First-principles data

[r²SCAN] amorphous multicomponent oxide with In, Ga and Zn cations in a mole ratio of 3:2:1, O atom (bonded to 2 In and 1 Ga; 3.24 Å from the defect) at an O vacancy (charge 0; the missing O was bonded to 3 In; nearest metals In at 1.7 Å, In at 2.0 Å, In at 2.3 Å, Ga at 3.0 Å and Ga at 3.5 Å) (remark: such values missed their lab check; a learned potential made the glass): nuclear quadrupole coupling constant C_Q of ¹⁷O = 5.92 MHz, quadrupolar asymmetry = 0.48
[r2SCAN ΔSCF on r2SCAN+rVV10 geometries] clean (001) face of TiSi2 in the C54 structure, C atom (in C3H9Si; bonded to 3 H and Si, and to Ti of the surface) of reacted SiMe3F (split into C3H9Si (on Si and Ti) and F (on Ti)), coverage 0.64 per nm² (remark: its lab check passed, but had no case like this; the thin slab distorts; the surface is metastable, as it has a lower form; other products may be lower): C 1s BE (vs. EF, one-point calibration to experiment) = 284.59 eV
[PBEsol ΔSCF on r2SCAN+rVV10 geometries] O-terminated TiN(111) (1 ML of O on the sites of the next N layer, with H on one third of the O atoms), surface O atom (bonded to 3 Ti, and to Hf of the adsorbate; 0.2 Å above the adsorbate-free surface's top heavy atom) beside reacted Hf(NEtMe)4 (turned into C12H35HfN4 (with H3 from the slab, on O)), coverage 0.62 per nm² (remark: its lab check passed, but had no case like this; an idealized termination; other products may be lower; the hole is probably overscreened in this small cell): O 1s BE (vs. EF, one-point calibration to experiment) = 531.38 eV
[HSE06-D3(BJ)//r2SCAN+rVV10 with a ωB97M-V cluster correction] (0001) face of beta-Si3N4 carrying 6.0 NH2 and 6.0 NH groups per square nanometer, etch step (*N)SiF3 + SF4(g) → *N(SF3) + SiF4(g) (SF4 breaking the last Si-N back bond; once the site has reacted with 2 HF; the site also has a dative bond), 1.50 nm² cell (remark: r2SCAN+rVV10 missed its lab check on barriers; a higher saddle may lie on the way; other bonds change too; the reference surface relaxed to a lower form; the saddle covers only a later part of the step): Ea (from the adsorbed state) = 1.86 eV, transition-state energy minus the sum of the isolated reactant energies = 1.40 eV
[DD-PBE0 on HSE06 geometries] monoclinic hafnium oxide (space group #14), defect pair of niobium incorporated on the hafnium sublattice and a nitrogen interstitial defect, charge -1, spin 1/2, about C1 symmetry, nucleus: Hf with 7 O at 2.03 to 2.27 Å, 3.95 Å from the atom with the most spin (remark: hardly checked against measurements for such a metal; this charge is never the stable one; the isotropic part lacks core polarization): isotropic hyperfine coupling constant of ¹⁷⁷Hf = 5.85 MHz, axial part (A∥ − A_iso)/2 of the ¹⁷⁷Hf hyperfine tensor = 0.24 MHz
[DD-PBE0 on HSE06 geometries] rutile SnO2 (space group P42/mnm), Sc on Sn's site, charge 0, spin 1/2, about Cs symmetry, nucleus: Sn with 6 O at 2.04 to 2.07 Å, 4.71 Å from the atom with the most spin: ∫(ρ↑ − ρ↓) dV over the atom's Voronoi cell = 0.000 electrons
[r2SCAN+rVV10] hydrogen-terminated germanium (111) with one Ge-H bond per top-layer atom, etch step (*Ge)3GeH + Br(g) → (*Ge)3Ge• + HBr(g) (Br• taking H), 1.25 nm² cell (remark: this method missed its lab check on barriers; no saddle was found; semilocal DFT tends to lower or remove radicals' barriers): activation energy relative to the start of the reaction path = 0.00 eV, overall activation barrier including desorption (largest uphill energy difference from any state to a later one) = 0.27 eV
[r2SCAN+rVV10] H-passivated Ge0.875Sn0.125(001)-2×1, except at the reaction site, pseudomorphic to Ge with −1.9% in-plane strain, reaction Si2H6(g) → SiH3* + SiH3* (dissociative adsorption) at the two atoms of one dimer (bare Ge and bare Ge), 2.56 nm² cell (remark: one random arrangement of the alloy): TS bond distance Si-Ge, shorter of the two bonds formed in the reaction = 2.81 Å, distance between Si and Ge at the transition state, the longer of two bonds the reaction forms = 3.39 Å, transition-state interatomic distance of the Si–Si bond broken in the reaction = 2.49 Å, lower bound on ν_imag at the transition state = 108 cm⁻¹
[HSE06 at r2SCAN's lattice] 3C-silicon carbide (space group #216), defect pair of boron incorporated on the silicon sublattice and boron incorporated on the silicon sublattice, 3C polytype, charge 0, Cs symmetry, local vibrational mode: the 2nd highest of 4, mostly of atoms other than the defect's B and B, in a phonon gap (remark: its lab check passed, but had no case like this): harmonic wavenumber = 726 cm⁻¹
[B3LYP-D4/C-PCM] intermediate in the aqueous cleavage of the Ga-O bond of Ga(OH)2(H2O)-OIn(OH)2(H2O) (a cluster model of an oxide of In, Ga, Zn or Sn, such as IGZO or ITO) by oxalic acid, 3 further explicit waters, etchant at 1 mol/L, a path on which the metal first binds the new group; at this point: with the bond whole and a new group other than water on the metal: gallium–oxygen separation along the bond to the leaving group = 1.991 Å
[HSE] gallium arsenide, titanium interstitial defect, charge +2, spin 1, about C3v symmetry, nucleus: Ga with 4 As at 2.44 to 2.46 Å, 6.21 Å from the atom with the most spin, mean of 3 alike (remark: the isotropic part lacks core polarization): ⁶⁹Ga A-tensor eigenvalue of least magnitude = 3.03 MHz, middle principal value of A(⁶⁹Ga) by magnitude = 3.14 MHz, gallium-69 hyperfine parameter along the principal axis of strongest coupling = 3.45 MHz
[r2SCAN-D4//ωB97X-D3(BJ)] gas-phase dissociation Ti(CH2tBu)Cl3 → TiCl3 + CH2tBu (remark: not checked against measurements): energy required to break the bond at T = 0 K = 2.20 eV
[PBEsol ΔSCF on r2SCAN+rVV10 geometries] zinc-blende ZnS(110) at 1 ML H2S (one per top Zn), a third of it split into SH and H, O atom (in HO2; bonded to H and O; donating an H bond to S) of reacted O3 (split into HO2 (with H from the slab, on S) and HOS (with SH from the slab, on Zn)), coverage 0.82 per nm² (remark: its lab check passed, but had no case like this; the surface is metastable, as it has a lower form; other products may be lower; less sure, as electrons probably drifted into a level that the hole pulls down): O 1s BE (vs. E_vac of the adsorbate-free surface, one-point calibration to experiment) = 537.76 eV
[HSE06 ΔSCF on r2SCAN+rVV10 geometries] hydroxylated α-Al2O3 (0001) facet with bridge-bonded OH at a surface concentration of 15.3/nm², surface O atom (bonded to H and 2 Al, and to Al of the adsorbate; donating 2 H bonds to O; 0.2 Å above the adsorbate-free surface's top heavy atom) beside intact adsorbed Al(iBu)3, coverage 0.73 per nm² (remark: its lab check passed, but had no case like this): O 1s BE (vs. E_vac of the adsorbate-free surface, one-point calibration to experiment) = 536.19 eV, O 1s BE shift from the substrate signal = 2.04 eV
[r²SCAN] N-doped Si (Fd-3m, 2.3×10²⁰ cm⁻³, 0.463 at.% substitutional N), periodic array of neutral dopants, at the undoped r2SCAN lattice, site symmetry 3m (remark: another form is close in energy, and other methods may prefer it): mean linear eigenstrain of the cell = -0.141 %, dopant lattice expansion coefficient β = (Δa/a)/N = -6.13 Å^3
[harmonic transition-state theory on r2SCAN+rVV10//rev-vdW-DF2] reaction Ir(EtCp)(chd)* → Ir(cyclo[CH2CHCHCHCHCH])(EtCp)* + H* on Ir(111) precovered with 5.0 O per nm², 1.61 nm² cell, chd: 1,3-cyclohexadiene (remark: the same calculation in rev-vdW-DF2 missed its lab check on clean surfaces' barriers; an adsorbed state may be short-lived; may be too fast, as any rise to the separated fragments isn't counted): log10 kf(200 °C) in s⁻¹ = 9.0, log10 kf(300 °C) in s⁻¹ = 9.7, log10 kf(400 °C) in s⁻¹ = 10.1